Simulation summary

## carbon dioxide (CO$_{2}$) (space group Pa-3, no. 205)
HSE06 results
computed direct gap E$_{g}$^dir: 8.73 eV
bandgap calculated with spin–orbit coupling (SOC): 8.73 eV

## Bi$_{2}$Ge$_{3}$O$_{9}$ (space group P6$_{3}$/m, no. 176)
HSE06 results
computed direct gap E$_{g}$^dir: 4.53 eV
bandgap calculated with spin–orbit coupling (SOC): 4.37 eV
computed min. direct gap (incl. SOC): 4.37 eV

## Ca$_{3}$HNaSb$_{2}$ (space group Immm, no. 71)
HSE06 results
computed direct gap E$_{g}$^dir: 1.91 eV
bandgap calculated with spin–orbit coupling (SOC): 1.45 eV
computed min. direct gap (incl. SOC): 1.81 eV

## zirconium tungstomolybdate (ZrWMoO$_{8}$) (space group R3, no. 146)
HSE06 results
computed direct gap E$_{g}$^dir: 4.51 eV
bandgap calculated with spin–orbit coupling (SOC): 4.36 eV
computed min. direct gap (incl. SOC): 4.49 eV

## LiSbS2 (space group C2/c)
HSE06 results
computed direct gap E$_{g}$^dir: 1.00 eV
bandgap calculated with spin–orbit coupling (SOC): 0.89 eV
computed min. direct gap (incl. SOC): 0.91 eV

## cubic Sr2HfRuO6 (space group Fm-3m)
HSE06 results
computed direct gap E$_{g}$^dir: 1.74 eV

## CsMgVBr$_{6}$ (cesium magnesium vanadium bromide) (space group C2, no. 5)
HSE06 results
computed direct gap E$_{g}$^dir: 2.69 eV

## ZnSnWO6 (space group P-31c)
HSE06 results
computed direct gap E$_{g}$^dir: 4.01 eV
bandgap calculated with spin–orbit coupling (SOC): 3.86 eV
computed min. direct gap (incl. SOC): 3.99 eV

## TlCuF$_{5}$ (thallium copper fluoride) (space group C2/c, no. 15)
HSE06 results
computed direct gap E$_{g}$^dir: 3.25 eV
bandgap calculated with spin–orbit coupling (SOC): 3.24 eV

## NaSnN (space group P63mc)
HSE06 results
computed direct gap E$_{g}$^dir: 2.24 eV
bandgap calculated with spin–orbit coupling (SOC): 1.79 eV
computed min. direct gap (incl. SOC): 2.23 eV

## Li$_{3}$Tl$_{3}$MgCl$_{8}$ (lithium thallium magnesium chloride) (space group R-3m, no. 166)
HSE06 results
computed direct gap E$_{g}$^dir: 3.45 eV
bandgap calculated with spin–orbit coupling (SOC): 2.70 eV
computed min. direct gap (incl. SOC): 3.28 eV

## Sr6Sn2N (space group P-3m1)
r2SCAN results
computed direct gap E$_{g}$^dir: 0.44 eV
bandgap calculated with spin–orbit coupling (SOC): 0.28 eV